{"formula": "Cl1 Ta1 Te1", "sg": "P31m, no. 157", "xc": "r2SCAN+rVV10", "formation energy [eV per atom]": -0.76}
{"formula": "Mo1 Rh1 Si1", "sg": "Pnma, no. 62", "case": "no spin", "xc": "r2SCAN meta-GGA", "formation energy [eV per atom]": -0.57}
{"formula": "H4 N1 P1", "sg": "P4₁, no. 76", "xc": "r2SCAN+D4", "formation energy [eV per atom]": -0.21}
{"formula": "Mn2Ir3(CN)7", "sg": "Cm", "xc": "r2SCAN meta-GGA", "formation energy [eV per atom]": 0.16}